Crystal; Space group; Case; Functional; Remark; Result
Sc3InAlN5; R3m; at 6 GPa; HSEsol; -; calculated VBM–CBM gap 1.89 eV
tetragonal AgNi₂VS₄; #111; +2% (001) biaxial strain; rev-vdW-DF2+SOC; -; magnetic moment per atom 0.20 μB/atom
rhombohedral ScIn₃S₆; #148; +1% (101̄0) biaxial strain; M06; -; calculated VBM–CBM gap 2.44 eV
triclinic Fe₃As₂O₈; #2; +1% (001) biaxial strain; HSE06; -; "maximum local spin moment 3.551 μ_B; ΔE vs. the undeformed cell 1.110 meV per atom; average in-plane stress (tensile positive) 1.478 GPa"
Ti3Si4; C2/m; -; PBEsol; -; E_f -0.38 eV atom⁻¹
rhombohedral Pd₃Si₄; #166; -1.2% (0001) biaxial strain; PET-MAD-S 1.6 (machine-learned potential); -; volume per atom 15.5 Å3/atom
tetragonal Hf₂Co; #140; -; SevenNet-0 (machine-learned potential); -; E_f -0.34 eV atom⁻¹
rhombohedral Ga₅Al₂P₄Sb₃; #160; +2.4% (101̄0) biaxial strain; PBEsol; -; volume per atom 24.5 Å3/atom
HfZrSn2O8; Pm; -; PBEsol; -; E_f -2.61 eV atom⁻¹
In2Al2PAs3; Cmmm; at 8 GPa; mBEEF; -; volume per atom 18.4 Å3/atom
tetragonal V₂Ru₄ZnSi; #129; +1.5% (100) biaxial strain; SG4; -; DOS within ~0.4 eV of E_F 0.359 states/eV per atom
In2BP2As; Cm; -; r2SCAN; -; volume per atom 21.0 Å3/atom
monoclinic C₃₄H₁₆; #14; -0.75% (001) biaxial strain; r2SCAN+D3(BJ); -; direction-averaged hole mass m_h (harmonic mean) 2.479 m_e
SrHfS3; I4/mcm; -; r2SCAN; -; direction-averaged hole mass m_h (harmonic mean) 0.350 m_e
monoclinic La₃NOS₂; #12; -; r2SCANh; -; calculated VBM–CBM gap 2.91 eV
NbMo; R-3m; -; TPSS; doubtful: it includes the strain energy of another functional's geometry; E_f 0.28 eV atom⁻¹